At the HISS level, Co4Ni2AlIn5 (I4/mmm) (remark: doubtful: the cell and its end members may not have kept one structure) shows an energy relative to the composition-weighted average of Co2NiAl3 and Co2NiIn3 in their P4/mmm forms of 351.8 meV per atom.